DFT results

With MS1, we obtain for HfTaGaC (P-3m1, No. 164) a reflectance at 589 nm of 48.48 %, a refractive index at 589 nm of 3.493, an extinction coefficient at 589 nm of 2.633, a refractive index at 193 nm of 2.023 and an extinction coefficient at 193 nm of 2.218.
Calculations on ScGe2SbTe5 (P3m1, No. 156) (+2% (0001) biaxial strain) with r2SCAN+rVV10 yield a strain normal to the (0001) plane of -1.619 %.
With DFT-PBEsol, we obtain for ordered InAs0.375Sb0.625 (C222, No. 21) (-1.6% uniaxial deformation along [100]) a density of states within about 0.4 eV of the Fermi level of 0.427 states/eV per atom and a uniaxial stress, positive in tension of -0.950 GPa.
Calculations on Cu2CoCl4 (I-42m, No. 121) with MACE-MPA-0 (machine-learned potential) yield a volume of 22.3 Å³ per atom.